[r2SCAN+U] MnTaO4 (space group C2/m): m*_DOS (electrons) = 4.8 m0, conduction band effective density of states Nc at 300 K = 2.7e+20 per cm³, splitting between the lowest CB and the next like-spin CB = 1.71 eV, valence-band hole effective mass = 9.2 m0, effective hole mass for density of states calculations = 14 m0, Nv at 300 K = 1.3e+21 per cm³
[r²SCAN] NaMg4Os2H13 (space group P63/mmc): m*_DOS (electrons) = 2.1 m0, conduction band effective density of states Nc at 300 K = 7.9e+19 per cm³, energy offset of the second conduction band from the first = 0.00 eV, valence-band hole effective mass = 11 m0, effective hole mass for density of states calculations = 17 m0, Nv at 300 K = 1.7e+21 per cm³
[r2SCAN+rVV10] Cd2GeBr6 (space group P-31m): m*_DOS (electrons) = 0.41 m0, conduction band effective density of states Nc at 300 K = 6.6e+18 per cm³, energy offset of the second conduction band from the first = 0.67 eV, valence-band hole effective mass = 1.2 m0, effective hole mass for density of states calculations = 1.2 m0, Nv at 300 K = 3.1e+19 per cm³
[r2SCAN+rVV10] Cs5AcO4 (space group C2/m): m*_DOS (electrons) = 0.43 m0, conduction band effective density of states Nc at 300 K = 7.2e+18 per cm³, energy offset of the second conduction band from the first = 1.04 eV, valence-band hole effective mass = 1.4 m0, effective hole mass for density of states calculations = 3.4 m0, Nv at 300 K = 1.6e+20 per cm³
[r2SCAN+U] AcFeO3 (space group Pm-3m): m*_DOS (electrons) = 15 m0, conduction band effective density of states Nc at 300 K = 1.5e+21 per cm³, splitting between the lowest CB and the next like-spin CB = 0.00 eV, valence-band hole effective mass = 0.84 m0, effective hole mass for density of states calculations = 8.2 m0, Nv at 300 K = 5.9e+20 per cm³
[r²SCAN] Zr2RuPdBi2 (space group I-42d): m*_DOS (electrons) = 1.2 m0, conduction band effective density of states Nc at 300 K = 3.3e+19 per cm³, energy offset of the second conduction band from the first = 0.00 eV, valence-band hole effective mass = 0.59 m0, effective hole mass for density of states calculations = 1.4 m0, Nv at 300 K = 4.1e+19 per cm³
[r2SCAN+rVV10] CsLiHgBr4 (space group P21/m): m*_DOS (electrons) = 0.59 m0, conduction band effective density of states Nc at 300 K = 1.1e+19 per cm³, energy offset of the second conduction band from the first = 0.47 eV, valence-band hole effective mass = 1.3 m0, effective hole mass for density of states calculations = 2.5 m0, Nv at 300 K = 9.8e+19 per cm³
[r2SCAN+rVV10] C13H16O2 (space group P21): m*_DOS (electrons) = 8.0 m0, conduction band effective density of states Nc at 300 K = 5.7e+20 per cm³, energy offset of the second conduction band from the first = 0.00 eV, valence-band hole effective mass = 6.3 m0, effective hole mass for density of states calculations = 7.6 m0, Nv at 300 K = 5.3e+20 per cm³